First-principles data

| Compound | Space group | Case | Theory | Remark | ¹H Fermi contact coupling [MHz] | ¹H anisotropic hyperfine constant b (A∥ = a + 2b) [MHz] | Local spin population from Voronoi analysis [electrons] |
|---|---|---|---|---|---|---|---|
| m-hafnium dioxide | - | Ca–H complex (Ca(Hf)–Hᵢ), charge 0, spin 1/2, about C1 symmetry, nucleus: H with 1 O at 0.99 Å, 1 Ca at 2.18 Å and 1 Hf at 2.43 Å, part of the defect, 2.99 Å from the atom with the most spin | r2SCAN on HSE06 geometries | this charge is never the stable one | -0.60 | 1.92 | 0.000 |
| zinc blende boron nitride | - | S–H complex (S(N)–Hᵢ), charge +1, spin 1/2, about Cs symmetry, nucleus: H with 1 N at 1.03 Å and 1 B at 1.34 Å, part of the defect, 1.34 Å from the atom with the most spin | r2SCAN on HSE06 geometries | this charge is never the stable one | -22.9 | 54.4 | 0.133 |
| ordered Hf₀.₅Zr₀.₅O₂ | Pc, No. 7 | Ta–H complex (Ta(Hf)–Hᵢ), polar orthorhombic phase, Hf and Zr in alternate (001) planes, charge +1, spin 1/2, about C1 symmetry, nucleus: H with 1 O at 0.98 Å, 1 Zr at 2.42 Å and 1 Hf at 2.44 Å, part of the defect, 2.74 Å from the atom with the most spin | r2SCAN on HSE06 geometries | this charge is never the stable one | 3.42 | 4.55 | 0.021 |
| wurtzite AlN | P63mc | Zn on Al's site next to interstitial H, charge -1, spin 1/2, about Cs symmetry, nucleus: H with 3 Al at 1.96 to 2.05 Å and 3 N at 2.07 to 2.14 Å, part of the defect and with the most spin | PBEsol on HSE06 geometries | this charge is never the stable one | 980 | 0.92 | 0.485 |
| hafnon (hafnium(IV) silicate) | - | F–H complex (F(O)–Hᵢ), charge +1, spin 1/2, about C1 symmetry, nucleus: H with 2 O at 1.82 to 2.06 Å, 1 Si at 1.98 Å and 1 F at 2.01 Å, part of the defect and with the most spin | r2SCAN on HSE06 geometries | this charge is never the stable one | 1240 | 5.17 | 0.623 |